Computed values

HfPt₅Sb (#123) by r²SCAN => formation enthalpy -0.79 eV/atom
Ba₂CuGa₃Ge₄ (#115) by r²SCAN => formation enthalpy -0.39 eV/atom
C₁₂H₁₀Cl₂N₂O₄Pd (#2) by r2SCAN+rVV10 => formation enthalpy -0.37 eV/atom
K₂SrNpF₈ (#47) by r²SCAN => formation enthalpy -3.77 eV/atom
Tl2AgFeF6 (R-3) by r2SCAN+U => formation enthalpy -2.12 eV/atom
CaNi5Sn (Pnma) by r²SCAN => formation enthalpy -0.17 eV/atom
MgPd₆Pt₅ (#65) by r²SCAN => formation enthalpy -0.20 eV/atom
LiV4Ru5 (P4/mmm) by r²SCAN => formation enthalpy -0.28 eV/atom
Cs₂Cr₂O₇ (#2) by r²SCAN => formation enthalpy -2.04 eV/atom; vs lab value: Cs2Cr2O7 (phase not stated): formation enthalpy = -499.24 kcal/mol (298 K)
TiMnCo₄ (#216) by r²SCAN => formation enthalpy -0.21 eV/atom
CaMnZnP (#129) by r²SCAN => formation enthalpy -0.63 eV/atom
Ir₂Cu₃Zn₄ (#12) by r²SCAN => formation enthalpy -0.15 eV/atom
Ti₂TaO₆ (#12) by r2SCAN+U => formation enthalpy -3.21 eV/atom
La8RhIr3Au4 (R-3m) by r²SCAN => formation enthalpy -0.85 eV/atom
molybdenum diarsenide (#12) by r²SCAN => formation enthalpy -0.27 eV/atom
BaAg2SbAs (P4/nmm) by r2SCAN+rVV10 => formation enthalpy -0.57 eV/atom